Calculated properties

The reaction SiH3CH3(g) + H* → SiH2CH3* + H2(g) (exchange with a surface group; the two bonds swap partners) at a surface Ge atom on hydrogen-covered germanium (111) surface (1.25 nm² cell) was studied in transition-state theory on r2SCAN+rVV10 (remark: not checked against measurements), where its lg(r/s⁻¹) per free surface site, gas → TS, 1 Torr, 300 °C equals -16.0, its lg(r/s⁻¹) per free surface site, gas → TS, 1 Torr, 400 °C equals -13.1 and its lg(r/s⁻¹) per free surface site, gas → TS, 1 Torr, 500 °C equals -11.1.
Y at the Zr position (Y_Zr) in tetragonal O₄SiZr [I4₁/amd, no. 141] (charge 0, spin 1/2, about C1 symmetry, nucleus: O with 1 Si at 1.60 Å, 1 Zr at 2.16 Å and 1 Y at 2.37 Å, 2.46 Å from the atom with the most spin) was studied in HSE06 (remark: the defect's images may have set the spin's place), where its ¹⁷O HFC principal value A_ii (lowest in magnitude) equals 8.98 MHz, its ¹⁷O A-tensor eigenvalue of intermediate magnitude equals 9.16 MHz, its largest-magnitude principal value of the ¹⁷O hyperfine tensor equals -29.4 MHz and its core-polarization contribution to the ¹⁷O isotropic hyperfine coupling constant equals 10.7 MHz.
Intact adsorbed WCl6 on bare Rh(111) (coverage 1.01 per nm²) was studied in r2SCAN on r2SCAN+rVV10 geometries (remark: at best metastable, as a reacted form is lower), where its work function of the adsorbate-covered surface equals 5.78 eV.
Within HSE06, t-phase HfO₂ (space group P42/nmc) with 6.25 cation% Mg and 6.25 cation% W (stress-free, one quasi-random Hf28Mg2W2O64 cell) (remark: not checked against measurements; the tetragonal cell is distorted, and is tetragonal only on average) is found to have a theoretical band gap E_g (counting any defect levels) of 4.38 eV.